Formula  Symmetry  Case  Functional  Remark  Result
m-hafnium dioxide  -  complex formed by a substitutional Nb impurity at the Hf site and a substitutional Sn impurity at the Hf site  DFT-HSE06  -  metastable transition level above valence band (0/-1) 4.56 eV; metastable transition level below conduction band (0/-1) 1.13 eV; metastable transition level above valence band (-1/-2) 4.42 eV; metastable transition level below conduction band (-1/-2) 1.26 eV
monoclinic zirconium oxide  P2$_1$/c  complex formed by a substitutional Ti impurity at the Zr site and a vacancy on the Zr sublattice  DFT-HSE06  Ti_Zr–v_Zr can rearrange into a lower defect  metastable transition level above valence band (-3/-4) 1.70 eV; metastable transition level below conduction band (-3/-4) 3.51 eV